Simulation summary

compound & space group & case & theory & result \\
\hline
CaZnF4 & I41/a & (001) surface, 8.2 Å film & DFT (r2SCAN) & surface energy γ 0.61 J m⁻² \\
ScPb₂TaO₆ & Pmm2, orthorhombic & - & HSE03 & theoretical widest gap in the density of states around EF 3.333 eV; theoretical gap between the highest occupied and lowest unoccupied levels 3.333 eV \\